[r²SCAN + transition-state theory with r²SCAN vibrations] tetragonal zirconium trialuminide (space group I4/mmm), stoichiometric, D0_23 structure (remark: this method missed its lab check on diffusion in compounds; a lower path may exist): E_a of Al net-transport diffusivity (not tracer) at 300 °C, ⊥ c = 2.61 eV, lg(D_⊥c/(cm²/s)) of Al, net-transport non-tracer diffusivity, T = 100 °C = -37.0, lg(D_⊥c/(cm²/s)) of Al, net-transport non-tracer diffusivity, T = 300 °C = -24.7, lg(D_⊥c/(cm²/s)) of Al, net-transport non-tracer diffusivity, T = 400 °C = -21.3, in-plane (basal) D_0 for net mass transport of Al, non-tracer = 0.01 cm²/s, activation volume for net-transport (non-tracer) diffusion of Al in the basal plane = 0.84 atomic volumes
[PBEsol + transition-state theory with r²SCAN vibrations] hexagonal Al3Zr4 (space group P6/mmm), Al-rich by 0.2 at.% (remark: the same calculation in r2SCAN missed its lab check on diffusion in compounds; leaves out a mechanism that could be faster; a lower path may exist): E_a of Al net-transport diffusivity (not tracer) at 300 °C, ⊥ c = 3.52 eV, lg(D_⊥c/(cm²/s)) of Al, net-transport non-tracer diffusivity, T = 100 °C = -48.7, lg(D_⊥c/(cm²/s)) of Al, net-transport non-tracer diffusivity, T = 300 °C = -32.2, lg(D_⊥c/(cm²/s)) of Al, net-transport non-tracer diffusivity, T = 400 °C = -27.6
[r²SCAN + transition-state theory with r²SCAN vibrations] cubic AlMo3 (space group Pm-3n), Al-rich by 0.2 at.% (remark: this method missed its lab check on diffusion in compounds; a lower path may exist): activation energy for net-transport (not tracer) diffusion of Al at 300 °C = 5.60 eV, log10 of the mass-transport (non-tracer) diffusion coefficient of Al in cm²/s at 100 °C = -77.8, log10 of the mass-transport (non-tracer) diffusion coefficient of Al in cm²/s at 300 °C = -51.4, log10 of the mass-transport (non-tracer) diffusion coefficient of Al in cm²/s at 400 °C = -44.1, diffusion prefactor D_0 for net transport of aluminum, not tracer = 0.007 cm²/s, activation volume for net-transport (non-tracer) diffusion of Al = 0.91 atomic volumes
[RPBE + transition-state theory with r²SCAN vibrations] orthorhombic AlZr (space group Cmcm), at stoichiometry (remark: the same calculation in r2SCAN missed its lab check on diffusion in compounds; a lower path may exist): activation energy for net-transport (not tracer) diffusion of Al along the a axis at 300 °C = 2.94 eV, log10 D_Al (cm²/s) at 100 °C, ∥ a, net transport, not tracer = -40.7, log10 D_Al (cm²/s) at 300 °C, ∥ a, net transport, not tracer = -26.8, log10 D_Al (cm²/s) at 400 °C, ∥ a, net transport, not tracer = -23.0
[PBEsol + transition-state theory with r²SCAN vibrations] trigonal Al3Pd2 (space group P-3m1), Al-rich by 0.2 at.% (remark: the same calculation in r2SCAN missed its lab check on diffusion in compounds; a lower path may exist): E_a of Al net-transport diffusivity (not tracer) at 300 °C, ⊥ c = 1.09 eV, lg(D_⊥c/(cm²/s)) of Al, net-transport non-tracer diffusivity, T = 100 °C = -17.1, lg(D_⊥c/(cm²/s)) of Al, net-transport non-tracer diffusivity, T = 300 °C = -11.8, lg(D_⊥c/(cm²/s)) of Al, net-transport non-tracer diffusivity, T = 400 °C = -10.4
[RPBE + transition-state theory with r²SCAN vibrations] tetragonal Al3Ru2 (space group I4/mmm), Al-rich by 0.2 at.% (remark: the same calculation in r2SCAN missed its lab check on diffusion in compounds; uses lower magnetic states in which it wasn't relaxed; a lower path may exist): E_a of Al net-transport diffusivity (not tracer) at 300 °C, ⊥ c = 2.85 eV, lg(D_⊥c/(cm²/s)) of Al, net-transport non-tracer diffusivity, T = 100 °C = -43.3, lg(D_⊥c/(cm²/s)) of Al, net-transport non-tracer diffusivity, T = 300 °C = -30.3, lg(D_⊥c/(cm²/s)) of Al, net-transport non-tracer diffusivity, T = 400 °C = -26.4
[RPBE + transition-state theory with r²SCAN vibrations] orthorhombic TiAl2 (space group Cmmm), 0.2 at.% off stoichiometry on the Ti-rich side, lattice constants a < b (remark: the same calculation in r2SCAN missed its lab check on diffusion in compounds; a lower path may exist): -d ln D/d(1/k_BT) at 300 °C, D being the net-transport (not tracer) diffusivity of Al along b = 2.72 eV, log10 of the mass-transport (non-tracer) diffusion coefficient of Al along the b axis in cm²/s at 100 °C = -38.3, log10 of the mass-transport (non-tracer) diffusion coefficient of Al along the b axis in cm²/s at 300 °C = -25.4, log10 of the mass-transport (non-tracer) diffusion coefficient of Al along the b axis in cm²/s at 400 °C = -21.9
[RPBE + transition-state theory with r²SCAN vibrations] hexagonal YAl3 (space group P63/mmc), at stoichiometry (remark: the same calculation in r2SCAN missed its lab check on diffusion in compounds; a lower path may exist): local Arrhenius slope −k_B ∂ln D/∂(1/T) at 300 °C for net-transport, non-tracer D of Al along c = 2.22 eV, lg D of Al parallel to c at 100 °C, mass-transport diffusivity rather than tracer diffusivity, D in cm² s⁻¹ = -30.6, lg D of Al parallel to c at 300 °C, mass-transport diffusivity rather than tracer diffusivity, D in cm² s⁻¹ = -20.2, lg D of Al parallel to c at 400 °C, mass-transport diffusivity rather than tracer diffusivity, D in cm² s⁻¹ = -17.3
[r²SCAN + transition-state theory with r²SCAN vibrations] trigonal Al3Ni2 (space group P-3m1), at stoichiometry (remark: this method missed its lab check on diffusion in compounds; leaves out a mechanism that could be faster; a lower path may exist): local Arrhenius slope −k_B ∂ln D/∂(1/T) at 300 °C for net-transport, non-tracer D of Al along c = 3.94 eV, lg D of Al parallel to c at 100 °C, mass-transport diffusivity rather than tracer diffusivity, D in cm² s⁻¹ = -53.8, lg D of Al parallel to c at 300 °C, mass-transport diffusivity rather than tracer diffusivity, D in cm² s⁻¹ = -35.3, lg D of Al parallel to c at 400 °C, mass-transport diffusivity rather than tracer diffusivity, D in cm² s⁻¹ = -30.1, Arrhenius pre-exponential term for net Al transport diffusivity along [001], not tracer diffusivity = 0.2 cm²/s, activation volume of the non-tracer, net-transport diffusivity of Al in the [001] direction = 0.65 atomic volumes
[r²SCAN + transition-state theory with r²SCAN vibrations] Al4Ca (space group I4/mmm), 0.2 at.% excess Ca (remark: this method missed its lab check on diffusion in compounds; a lower path may exist): local Arrhenius slope −k_B ∂ln D/∂(1/T) at 300 °C for net-transport, non-tracer D of Al along c = 0.64 eV, lg D of Al parallel to c at 100 °C, mass-transport diffusivity rather than tracer diffusivity, D in cm² s⁻¹ = -12.0, lg D of Al parallel to c at 300 °C, mass-transport diffusivity rather than tracer diffusivity, D in cm² s⁻¹ = -8.9, lg D of Al parallel to c at 400 °C, mass-transport diffusivity rather than tracer diffusivity, D in cm² s⁻¹ = -8.1, Arrhenius pre-exponential term for net Al transport diffusivity along [001], not tracer diffusivity = 0.0005 cm²/s, activation volume of the non-tracer, net-transport diffusivity of Al in the [001] direction = -0.24 atomic volumes
[r²SCAN + transition-state theory with r²SCAN vibrations] orthorhombic AlCu3 (space group Pmmn), exact stoichiometry, axes chosen so that b > a (remark: this method missed its lab check on diffusion in compounds; leaves out a mechanism that could be faster; a lower path may exist): activation energy for net-transport (not tracer) diffusion of Al along the a axis at 300 °C = 2.22 eV, log10 D_Al (cm²/s) at 100 °C, ∥ a, net transport, not tracer = -31.4, log10 D_Al (cm²/s) at 300 °C, ∥ a, net transport, not tracer = -21.0, log10 D_Al (cm²/s) at 400 °C, ∥ a, net transport, not tracer = -18.1, pre-exponential factor of the net-transport (not tracer) diffusion coefficient of Al along a = 0.04 cm²/s, ΔV* for Al diffusion ∥ a (net transport, not tracer) = 0.89 atomic volumes
[r²SCAN + transition-state theory with r²SCAN vibrations] monoclinic Mo3Al8 (space group C2/m), off-stoichiometric, +0.2 at.% Al, cell angle beta = 101 deg (remark: this method missed its lab check on diffusion in compounds; a lower path may exist): activation energy for net-transport (not tracer) diffusion of Al along the a axis at 300 °C = 3.87 eV, log10 D_Al (cm²/s) at 100 °C, ∥ a, net transport, not tracer = -51.8, log10 D_Al (cm²/s) at 300 °C, ∥ a, net transport, not tracer = -33.5, log10 D_Al (cm²/s) at 400 °C, ∥ a, net transport, not tracer = -28.4, pre-exponential factor of the net-transport (not tracer) diffusion coefficient of Al along a = 4 cm²/s, ΔV* for Al diffusion ∥ a (net transport, not tracer) = 0.80 atomic volumes
[PBEsol + transition-state theory with r²SCAN vibrations] cubic purple plague (space group Fm-3m), at stoichiometry (remark: the same calculation in r2SCAN missed its lab check on diffusion in compounds; a lower path may exist): activation energy for net-transport (not tracer) diffusion of Al at 300 °C = 2.40 eV, log10 of the mass-transport (non-tracer) diffusion coefficient of Al in cm²/s at 100 °C = -33.4, log10 of the mass-transport (non-tracer) diffusion coefficient of Al in cm²/s at 300 °C = -22.2, log10 of the mass-transport (non-tracer) diffusion coefficient of Al in cm²/s at 400 °C = -19.0
[RPBE + transition-state theory with r²SCAN vibrations] orthorhombic NiAl3 (space group Pnma), at stoichiometry (remark: the same calculation in r2SCAN missed its lab check on diffusion in compounds; leaves out a mechanism that could be faster; a lower path may exist): activation energy for net-transport (not tracer) diffusion of Al along the a axis at 300 °C = 1.87 eV, log10 D_Al (cm²/s) at 100 °C, ∥ a, net transport, not tracer = -26.6, log10 D_Al (cm²/s) at 300 °C, ∥ a, net transport, not tracer = -17.7, log10 D_Al (cm²/s) at 400 °C, ∥ a, net transport, not tracer = -15.3
[r²SCAN + transition-state theory with r²SCAN vibrations] tetragonal AlRe2 (space group I4/mmm), Re-rich by 0.2 at.% (remark: this method missed its lab check on diffusion in compounds; a lower path may exist): local Arrhenius slope −k_B ∂ln D/∂(1/T) at 300 °C for net-transport, non-tracer D of Al along c = 6.51 eV, lg D of Al parallel to c at 100 °C, mass-transport diffusivity rather than tracer diffusivity, D in cm² s⁻¹ = -88.6, lg D of Al parallel to c at 300 °C, mass-transport diffusivity rather than tracer diffusivity, D in cm² s⁻¹ = -57.9, lg D of Al parallel to c at 400 °C, mass-transport diffusivity rather than tracer diffusivity, D in cm² s⁻¹ = -49.4, Arrhenius pre-exponential term for net Al transport diffusivity along [001], not tracer diffusivity = 0.2 cm²/s, activation volume of the non-tracer, net-transport diffusivity of Al in the [001] direction = 1.09 atomic volumes
[RPBE + transition-state theory with r²SCAN vibrations] cubic LuAl2 (space group Fd-3m), Lu-rich by 0.2 at.% (remark: the same calculation in r2SCAN missed its lab check on diffusion in compounds; a lower path may exist): activation energy for net-transport (not tracer) diffusion of Al at 300 °C = 1.67 eV, log10 of the mass-transport (non-tracer) diffusion coefficient of Al in cm²/s at 100 °C = -24.9, log10 of the mass-transport (non-tracer) diffusion coefficient of Al in cm²/s at 300 °C = -17.0, log10 of the mass-transport (non-tracer) diffusion coefficient of Al in cm²/s at 400 °C = -14.8